Calculations on TiCoNiGa(110) surface in F-43m, no. 216 (4.1 Å thick film) with PBEsol yield a mean distance to the nearest neighbour of 2.312 Å, a distance between the film's outermost nuclei of 2.245 Å and a shortest distance between two atoms of 2.231 Å.